Computed values

DFT (r2SCAN) run on LaPd2Zn2 (C2/m) finished: magnitude of CQ(Pd) = 160 MHz, highest NQR transition frequency for Pd = 47.8 MHz, electric field gradient Vzz at Zn = 2.69 ×10²¹ V/m², (Vxx − Vyy)/Vzz at the Zn site = 0.14, magnitude of CQ(Zn) = 7.93 MHz, highest NQR transition frequency for Zn = 2.37 MHz
r2SCAN+rVV10 run on NaTlLaCl5 (C2/c) finished: Na–Cl nearest-neighbor distance = 2.62 Å, La–Cl nearest-neighbor distance = 2.76 Å, Tl–Cl nearest-neighbor distance = 3.09 Å